When SrRhAl4Si2 (P4/mmm) is calculated with DFT-r2SCAN, the D_calc is 4.01 g/cm^3, the ΔE vs. competing phases is -23 meV per atom, the E_coh is 4.45 eV per atom and the D(EF) is 0.20 per eV per atom.
When Ta11OsSi24 (C2) is calculated with DFT-r2SCAN, the D_calc is 9.24 g/cm^3, the ΔE vs. competing phases is 34 meV per atom, the E_coh is 6.20 eV per atom and the D(EF) is 0.22 per eV per atom.
We ran DFT-r2SCAN on Y5Cu2Bi (I4/mcm) and found that its D_calc is 6.26 g/cm^3, its ΔE vs. competing phases is 2 meV per atom, its E_coh is 4.25 eV per atom and its D(EF) is 0.95 per eV per atom.
As measured, GaSb (F-43m) has a density of 5.61 g/cm³ (300 K) and a cohesive energy of 2.99 eV per atom (enthalpy of atomisation). When GaSb-I is calculated with r2SCAN+rVV10, the D_calc is 5.58 g/cm^3, the ΔE vs. competing phases is -204 meV per atom and the E_coh is 3.11 eV per atom.
Measurements on Cs2O2 (Immm) find a density of 4.74 g/cm³ (powder, X-ray density). We ran r2SCAN+rVV10 on Cs2O2 (Immm) and found that its D_calc is 4.86 g/cm^3, its ΔE vs. competing phases is -84 meV per atom and its E_coh is 3.04 eV per atom.
When GdNi7O12 (Im-3) is calculated with r2SCAN+U, the D_calc is 6.75 g/cm^3, the ΔE vs. competing phases is 64 meV per atom and the D(EF) is 0.16 per eV per atom.
When RhIrO4 (Cmmm) is calculated with DFT-r2SCAN, the D_calc is 9.46 g/cm^3, the ΔE vs. competing phases is -9 meV per atom, the E_coh is 4.97 eV per atom and the D(EF) is 0.40 per eV per atom.
When Heusler Co2FeGe (Fm-3m) is calculated with r2SCAN+rVV10, the D_calc is 8.90 g/cm^3, the ΔE vs. competing phases is -27 meV per atom, the E_coh is 4.97 eV per atom and the D(EF) is 0.15 per eV per atom.
We ran DFT-r2SCAN on IrN2 (P21/c) and found that its D_calc is 13.31 g/cm^3, its ΔE vs. competing phases is 323 meV per atom and its E_coh is 5.26 eV per atom.
We ran DFT-r2SCAN on TiVIr2 (Cmcm) and found that its D_calc is 14.01 g/cm^3, its ΔE vs. competing phases is -7 meV per atom, its E_coh is 6.70 eV per atom and its D(EF) is 0.55 per eV per atom.
When Fe2Pt (I41/amd) is calculated with DFT-r2SCAN, the D_calc is 12.69 g/cm^3, the ΔE vs. competing phases is 34 meV per atom, the E_coh is 5.22 eV per atom and the D(EF) is 0.64 per eV per atom.
We ran DFT-r2SCAN on ScZr4Se8 (R-3m) and found that its D_calc is 5.51 g/cm^3, its ΔE vs. competing phases is 2 meV per atom, its E_coh is 5.27 eV per atom and its D(EF) is 0.38 per eV per atom.
We ran r2SCAN+rVV10 on InCrO3 (Pnma) and found that its D_calc is 6.85 g/cm^3, its ΔE vs. competing phases is 33 meV per atom and its E_coh is 5.14 eV per atom.
When Ta3C2 (R-3m) is calculated with DFT-r2SCAN, the D_calc is 14.81 g/cm^3, the E_coh is 8.53 eV per atom and the D(EF) is 0.245 per eV per atom.
We ran DFT-r2SCAN on MgAg7Zn4 (P-1) and found that its D_calc is 8.86 g/cm^3, its ΔE vs. competing phases is 21 meV per atom, its E_coh is 2.36 eV per atom and its D(EF) is 0.24 per eV per atom.
We ran DFT-r2SCAN on LiBa4CuO4(CO3)2 (I-42m) and found that its D_calc is 5.27 g/cm^3, its ΔE vs. competing phases is -27 meV per atom and its E_coh is 5.50 eV per atom.
When Rb2Sc2B2TeO10 (P21/c) is calculated with DFT-r2SCAN, the D_calc is 4.57 g/cm^3, the ΔE vs. competing phases is 79 meV per atom and the E_coh is 5.59 eV per atom.
As measured, Cu2HgGeTe4 (I-42m) has a density of 6.783 g/cm³ (stannite, 300 K, X-ray). When stannite Cu2HgGeTe4 (I-42m) is calculated with DFT-r2SCAN, the D_calc is 6.59 g/cm^3, the ΔE vs. competing phases is 1 meV per atom and the E_coh is 2.80 eV per atom.
When AcTe (Fm-3m) is calculated with DFT (LDA), the D_calc is 8.36 g/cm^3, the ΔE vs. competing phases is -116 meV per atom and the D(EF) is 0.62 per eV per atom.
When Bi2O2S (Pnnm) is calculated with DFT-r2SCAN, the D_calc is 8.87 g/cm^3, the ΔE vs. competing phases is -29 meV per atom and the E_coh is 3.68 eV per atom.
We ran r2SCAN+rVV10 on MoSi2-type Ti2Zn (I4/mmm) and found that its D_calc is 5.60 g/cm^3, its ΔE vs. competing phases is -5 meV per atom, its E_coh is 4.02 eV per atom and its D(EF) is 0.89 per eV per atom.
When Cs2MgF4 (I4/mmm) is calculated with DFT-r2SCAN, the D_calc is 4.72 g/cm^3, the ΔE vs. competing phases is 3 meV per atom and the E_coh is 4.28 eV per atom.
When Zr3Cu4Ge4 (Immm) is calculated with DFT-r2SCAN, the D_calc is 7.86 g/cm^3, the ΔE vs. competing phases is 16 meV per atom, the E_coh is 4.90 eV per atom and the D(EF) is 0.44 per eV per atom.
Experiment gives SrNb2O6 (P21/c) a density of 5.11 g/cm³ (monoclinic, 298 K). When SrNb2O6 (P21/c) is calculated with DFT-r2SCAN, the D_calc is 5.14 g/cm^3, the ΔE vs. competing phases is -32 meV per atom and the E_coh is 6.65 eV per atom.